First-principles data

## Ba4Mn3O7(BO3) [Amm2]
r²SCAN+U results
average Ba vibrational frequency ωav: 115 1/cm
average Mn vibrational frequency ωav: 272 1/cm
average B vibrational frequency ωav: 879 1/cm
average O vibrational frequency ωav: 383 1/cm

## Sr2CeO4 (strontium cerium oxide) [Pbam, orthorhombic]
DFT (r2SCAN) results
Fröhlich α (electrons): 14.1
Fröhlich coupling constant α for holes: 4.63
polaron binding energy for holes: 299 meV
mean energy of the longitudinal polar phonons: 60 meV